Computed values

| compound | symmetry | method | bulk elastic modulus [GPa] |
|---|---|---|---|
| HgZn5STe3Se2 | Pm | PET-OMat-S (machine-learned potential) | 47 |